DFT results

r2SCAN+rVV10 run on Rb2HgZn2GeTe6 [C2/c, #15] finished: ρ_calc = 5.30 g/cc, decomposition energy (negative if stable) = 20 meV per atom, energy of cohesion = 2.66 eV atom⁻¹
r2SCAN run on SiC [Pnnm, #58] finished: ρ_calc = 3.18 g/cc, decomposition energy (negative if stable) = 41 meV per atom, energy of cohesion = 6.40 eV atom⁻¹; vs experiment: SiC (6H, P63mc): density = 3.21 g/cm³; SiC (phase not stated): cohesive energy = 1190 kJ/mol
r2SCAN run on Sn5SiO3 [P21] finished: ρ_calc = 4.94 g/cc, decomposition energy (negative if stable) = 95 meV per atom, energy of cohesion = 4.50 eV atom⁻¹, total density of states (TDOS) at E_F = 0.00 per eV per atom
r2SCAN run on Ni3ZnGa2 [P6/mmm] finished: ρ_calc = 7.60 g/cc, decomposition energy (negative if stable) = 63 meV per atom, energy of cohesion = 3.80 eV atom⁻¹, total density of states (TDOS) at E_F = 0.37 per eV per atom
r2SCAN+rVV10 run on ordered CoSb2.25As0.75 [R3, #146] finished: ρ_calc = 7.54 g/cc, decomposition energy (negative if stable) = 29 meV per atom, energy of cohesion = 3.56 eV atom⁻¹
r2SCAN run on Ti4VC5 [I4/m, #87] finished: ρ_calc = 5.10 g/cc, energy of cohesion = 7.04 eV atom⁻¹, total density of states (TDOS) at E_F = 0.261 per eV per atom
r2SCAN run on TiMnH4 [P4/mmm, #123] finished: ρ_calc = 4.31 g/cc, decomposition energy (negative if stable) = 11 meV per atom, energy of cohesion = 3.16 eV atom⁻¹, total density of states (TDOS) at E_F = 0.23 per eV per atom
r2SCAN run on Ni3Ga2Al [P212121, #19] finished: ρ_calc = 7.82 g/cc, decomposition energy (negative if stable) = 18 meV per atom, energy of cohesion = 4.34 eV atom⁻¹, total density of states (TDOS) at E_F = 0.32 per eV per atom